When the (001) surface of stishovite (SiO2) (P42/mnm) (9.4 Å film) is calculated with BKS (force field), the surface energy is 4.34 J/m². As measured, SiO2 (phase not stated) has a mean surface energy of 0.307 J/m² (silica).
When a (111)-oriented surface of Y3Al intermetallic (Pm-3m, No. 221) (8.2 Å film) is calculated with DFT (r2SCAN), the surface energy is 1.06 J/m².
When a (100)-oriented surface of Bi2O2Se (bismuth oxyselenide) (C2/c, No. 15) (16.5 Å film) is calculated with vdW-DF2 (remark: doubtful: it includes the strain energy of another functional's geometry), the surface energy is 0.32 J/m².
We ran HISS on a (010)-oriented surface of Sc2S3 (scandium(III) sulfide) (Fddd, No. 70) (10.3 Å film) (remark: doubtful: it includes the strain energy of another functional's geometry) and found that its surface energy is 0.55 J/m².
When a (010)-oriented surface of SrTiO3 (STO) (P2_1/m, No. 11) (5.8 Å film) is calculated with hybrid DFT (HSE06), the surface energy is 0.83 J/m².
When the AgLaSrSTe2 (010) surface (Cmcm, No. 63) (21.6 Å film) is calculated with WC (remark: doubtful: it includes the strain energy of another functional's geometry), the surface energy is 0.60 J/m².
We ran DFT (PBEsol) on a (100)-oriented surface of HfVGe (hafnium vanadium germanide) (P4/nmm, No. 129) (14.6 Å film) and found that its surface energy is 2.65 J/m².
When a (100)-oriented surface of LaRuGe (lanthanum ruthenium germanide) (P4/nmm, No. 129) (12.9 Å film) is calculated with HISS (remark: doubtful: it includes the strain energy of another functional's geometry), the surface energy is 1.28 J/m².
We ran MACE-MPA-0 (machine-learned potential) on the AuAsO4 (100) surface (I-4, No. 82) (9.0 Å film) and found that its surface energy is 0.31 J/m².
When a (111)-oriented surface of Mg6In2N (magnesium indium nitride) (Fm-3m, No. 225) (20.4 Å film) is calculated with DFT (LDA) (remark: doubtful: it includes the strain energy of another functional's geometry), the surface energy is 0.68 J/m².
We ran DFT (r2SCAN) on a (001)-oriented surface of Ba5As2 (barium arsenide) (C2/c, No. 15) (8.6 Å film) and found that its surface energy is 0.44 J/m².
We ran HISS+SOC on the Sr2Ca2SbBiO (100) surface (I4mm, No. 107) (4.8 Å film) (remark: doubtful: it includes the strain energy of another functional's geometry) and found that its surface energy is 0.76 J/m².